vdW-DF-C09 predicts that Cu3In2Ge in Amm2 has an average DOS within approximately ±0.2 eV of the Fermi level of 0.344 states/eV per atom.
PBEsol+DMFT predicts that PdIn2Br4Cl2 in I4/mmm (under uniaxial strain of -1.5% in the [001] direction) has a largest screened d-shell local moment in the paramagnetic phase of 0.029 μ_B, an instantaneous d-shell moment (maximum over sites) of 1.021 μ_B and a QP mass enhancement of 1.019.
B1WC predicts that GaAlS2 in P-6m2 has a computed VBM–CBM gap of 2.26 eV.
SevenNet-0 (machine-learned potential) predicts that In3Ga2P3Sb2 in Imm2 has a frequency of the lowest Γ-point optical mode (negative values denote imaginary frequencies) of 30.80 cm-1.
HSE03 gives Y5CoHg4 in P4/mmm (at p = 2 GPa) a computed VBM–CBM gap of 0.00 eV.
PET-MAD-S 1.6 (machine-learned potential) gives PbSnTe2 in P4/mmm (biaxial ε∥ = -0.75%, (001) plane) an energy relative to the unstrained structure of 1.244 meV per atom and a mean in-plane normal stress in the tension-positive convention of -0.830 GPa.
M06 gives Ag2CdSiSSe3 in Cm a computed VBM–CBM gap of 2.08 eV.
LDA predicts that Sc4CoPd2Zn in R-3m (remark: doubtful: it includes the strain energy of another functional's geometry) has an E_f of -0.63 eV per atom.